DFT results

compound, space group, system, functional, lattice parameter a [angstrom], lattice parameter c [angstrom], density [g/cm^3], average nearest-neighbor distance ⟨dNN⟩ [angstrom], minimum first-shell distance around Sn [angstrom], d_max from Sn to its first coordination shell [angstrom]
trigonal Sn3Ge3Si2, P3m1, P = 3 GPa, PBE, 4.147, 13.88, 5.062, 2.518, 2.582, 2.782